Fe2CoNi3 (Cmmm), (100) surface, 5.2 Å film by r2SCAN+rVV10 → net magnetic moment 1.7 μB/atom
tetragonal K₂TlFeO₄ (potassium thallium iron oxide) (I-4, tetragonal) by DFT-HSE06 (remark: not the ground state) → net magnetic moment 0.6 μB/atom
cubic V₄CuTe₈ (vanadium copper telluride) (F-43m, cubic) by DFT-PBEsol → net magnetic moment 0.5 μB/atom
tetragonal Pt-Ni compound PtNi₄ (I4/m, tetragonal) by HISS → net magnetic moment 0.8 μB/atom
Ni-Cu compound NiCu₃, (001) slab, ~13 Å thick ({10-10} of the parent hexagonal lattice), outermost Cu replaced by Fe by DFT-PBEsol → net magnetic moment 0.6 μB/atom
tetragonal Ti-Pd-Zn compound TiPd₃Zn₂ (P4/mmm, tetragonal) by HSE03 → net magnetic moment 0.1 μB/atom
(110) cubic Tm-Hg compound TmHg surface (Pm-3m, cubic), 5.2 Å thick film by DFT-PBEsol → net magnetic moment 0.6 μB/atom
DyNiSi2 (Cmcm) by DFT-HSE06 (remark: not the ground state) → net magnetic moment 1.3 μB/atom
monoclinic Fe-Ru-Sn compound FeRu₅Sn₆ (C2/m, monoclinic) by DFT-PBEsol → net magnetic moment 0.4 μB/atom
(110) cubic Mn-Ni-Sn compound MnNiSn surface (F-43m, cubic), 4.1 Å thick film by r2SCAN+rVV10 → net magnetic moment 1.5 μB/atom
tetragonal FeMoO₄Cl (P4/nmm, tetragonal) by HSE03 (remark: not the ground state) → net magnetic moment 0.7 μB/atom
UCu2As2 (P-3m1), (11-20) surface, 8.0 Å film by DFT-PBEsol → net magnetic moment 0.4 μB/atom
(11-20) rhombohedral Fe-Co-Ni compound FeCo₄Ni₂ surface (R3m, rhombohedral), 3.7 Å thick film by DFT-r2SCAN → net magnetic moment 1.8 μB/atom
(100) tetragonal Ti-Ni compound TiNi₈ surface (I4/mmm, tetragonal), 14.9 Å thick film by DFT-PBEsol → net magnetic moment 0.3 μB/atom
hexagonal Fe₃As (iron arsenide) (P6₃/mmc, hexagonal), (10-10) surface, 13.0 Å thick film by DFT (LDA) → net magnetic moment 1.5 μB/atom
tetragonal Eu-Cu-Ga compound EuCu₂Ga₂ (P4/nmm, tetragonal) by DFT-HSE06 → net magnetic moment 1.5 μB/atom
tetragonal Fe₅Si (iron silicide) (P4/mmm, tetragonal), (110) surface, 7.9 Å thick film by HSEsol → net magnetic moment 2.3 μB/atom
trigonal Co-Ni-Ga compound Co₂NiGa₃ (P-3m1, trigonal) by DFT-r2SCAN → net magnetic moment 0.3 μB/atom
TiMnO4 (I-4m2) by DFT-HSE06 → net magnetic moment 0.5 μB/atom
TiMnRh2 (P4/mmm), (110) surface, 6.5 Å film by DFT-PBEsol → net magnetic moment 1.0 μB/atom
ZrTi4Co (P4/mmm), (110) surface, 8.3 Å film by DFT-r2SCAN (remark: doubtful) → net magnetic moment 0.0 μB/atom
(010) orthorhombic Hf-V-Zn compound Hf₆VZn₅ surface (Cmmm, orthorhombic), 20.8 Å thick film by DFT-PBEsol → net magnetic moment 0.0 μB/atom
rhombohedral PdNiF₆ (palladium nickel fluoride) (R-3, rhombohedral), (10-10) surface, 5.7 Å thick film by HSE12 → net magnetic moment 0.1 μB/atom
(100) tetragonal Na₂Fe₂OSe₂ surface (I4/mmm, tetragonal), 8.0 Å thick film by HSE12s → net magnetic moment 1.1 μB/atom